Crystal  System  Functional  Remark  Core-level As 3d binding-energy shift (relative to the perfect crystal) [eV]
cubic GaAs  As-Mg pair (As_Ga–Mg_Ga), charge -1, atom: As with 4 As at 2.50 to 2.62 Å, part of the defect  HSE06 ΔSCF on r2SCAN geometries  such values missed their lab check; one k-point can split like atoms by about 0.3 eV  0.59